Calculated properties

| crystal | symmetry | functional | result | experiment |
|---|---|---|---|---|
| TlCr5Te8 | #12 | PBE | highest magnetic moment on any atom 2.95 Bohr magnetons; magnetization 0.09 T; absolute value of the spin polarization at EF 82 %; min(E_non-FM) − EFM -4 meV per magnetic atom | - |
| Ni3O4 | Cmmm | PBE+U | highest magnetic moment on any atom 1.69 Bohr magnetons; magnetization 0.00 T; min(E_non-FM) − EFM -79 meV per magnetic atom | - |
| UNi2 | #227 | r2SCAN | highest magnetic moment on any atom 1.69 Bohr magnetons; magnetization 0.00 T; absolute value of the spin polarization at EF 0.0 %; min(E_non-FM) − EFM -10.9 meV per magnetic atom | UNi2 (Laves phase, P63/mmc): saturation moment per atom 0.0433 μB (5 K, from approach to saturation fit) |
| MnO(OH)·H2O | P21 | r²SCAN+rVV10 | highest magnetic moment on any atom 3.21 Bohr magnetons; magnetization 0.00 T; min(E_non-FM) − EFM -66 meV per magnetic atom | - |